First-principles data

Crystal & System & Method & Remark & Core-level C 1s binding energy (from the vacuum level of the adsorbate-free surface, calibrated to one measured line) [eV] \\
\hline
(101) surface of α-cristobalite SiO$_{2}$ with a single-silanol density of 4.9 nm⁻² & C atom (in C6H18N3V; bonded to 3 H and N; one of 6 alike) of the adsorbed product of the step O-H* + V(NMe2)4 → O-V(NMe2)3* + HNMe2, coverage 0.61 per nm² & HSE06 ΔSCF on r²SCAN+rVV10 geometries & its lab check passed, but had no case like this; the product may have lower forms & 290.99 \\